Calculated properties

formula & space group & method & direct absorption edge (α = 1 μm⁻¹) [eV] & calculated optical absorption onset relative to E$_{g}$ [eV] & direct absorption edge (α = 10 μm⁻¹) [eV] & direct absorption coefficient at 589 nm [per μm] & limiting efficiency of a 0.5-micrometre-thick solar cell based on the direct absorption spectrum [%] \\
\hline
radium thorium oxide Ra$_{2}$ThO$_{4}$ & Pbam & r2SCAN shifted to the HSE06 gap & 4.72 & 0.58 & 5.22 & 0.00 & 0.0 \\